r2SCAN predicts that a neutral Y vacancy (13-fold site) in Y9Al3N2 (P-3m1) (28-atom cell, from the pure elements) has a defect formation enthalpy ΔHf of 1.67 eV.
r2SCAN-L gives a neutral Ta vacancy in HfTaAl4 (F-43m) (24-atom cell, from the pure elements) a defect formation enthalpy ΔHf of 2.46 eV.
PET-MAD-S 1.6 (machine-learned potential) gives neutral interstitial B in Ba2Pd3AgSb4 (P-4m2) (30-atom cell, from the pure elements) a defect formation enthalpy ΔHf of 1.67 eV.
vdW-DF3-opt2 gives a neutral H interstitial in Sc4AgZn5 (P4/mmm) (40-atom cell, from the pure elements) (remark: doubtful: it includes the strain energy of another functional's geometry) a defect formation enthalpy ΔHf of -0.20 eV.
LDA predicts that neutral antisite Zn on the Sb sublattice (5-fold site) in Ti2ZnSb3 (P-4m2) (24-atom cell, from the pure elements) (remark: doubtful: it includes the strain energy of another functional's geometry) has a defect formation enthalpy ΔHf of 1.84 eV.
r2SCAN+SOC gives a neutral Te vacancy in ZrPtSe2Te2 (P-3m1) (24-atom cell, from the pure elements) (remark: doubtful: it includes the strain energy of another functional's geometry) a defect formation enthalpy ΔHf of 1.46 eV.
SevenNet-0 (machine-learned potential) gives a neutral Si vacancy in HfSiC2 (Pmc2_1) (32-atom cell, from the pure elements) (remark: doubtful: it relaxed to a cell whose proportions differ from the given one's by over 8%) a defect formation enthalpy ΔHf of 4.47 eV.
PBEsol predicts that neutral interstitial H in ordered AlAs0.2Sb0.8 (I-4) (40-atom cell, from the pure elements) has a defect formation enthalpy ΔHf of 1.59 eV.
r2SCAN gives a neutral Li interstitial in Li2AgBiCl6 (R3) (30-atom cell, from the pure elements) a defect formation enthalpy ΔHf of -1.09 eV.
HSE06 predicts that a neutral Au vacancy (site 6 of 7) in PdAu14In (Amm2) (32-atom cell, from the pure elements) (remark: doubtful: it includes the strain energy of another functional's geometry) has a defect formation enthalpy ΔHf of 0.58 eV.
PBEsol gives neutral antisite Au on the In sublattice (site 1 of 2) in AuAg15In4 (P4/mmm) (40-atom cell, from the pure elements) a defect formation enthalpy ΔHf of 0.02 eV.
LDA predicts that neutral antisite Zn on the Ir sublattice in ZrIr2Zn (Fm-3m) (32-atom cell, from the pure elements) (remark: doubtful: it includes the strain energy of another functional's geometry) has a defect formation enthalpy ΔHf of 1.15 eV.
r2SCAN+rVV10 gives a neutral Ba vacancy (11-fold site) in Ba2YB2O6Cl (P21/m) (48-atom cell, from the pure elements) (remark: doubtful: it includes the strain energy of another functional's geometry) a defect formation enthalpy ΔHf of 9.54 eV.
BLYP predicts that neutral antisite Al on the Y sublattice in YSc2Al3N6 (P-3m1) (48-atom cell, from the pure elements) (remark: doubtful: it includes the strain energy of another functional's geometry) has a defect formation enthalpy ΔHf of 0.39 eV.
PBEsol predicts that a neutral Au vacancy in Au2Ag5Al (Pbam) (32-atom cell, from the pure elements) has a defect formation enthalpy ΔHf of 1.16 eV.
PBEsol gives a neutral Fe vacancy in Ca3FeN3 (P63/m) (28-atom cell, from the pure elements) a defect formation enthalpy ΔHf of 4.03 eV.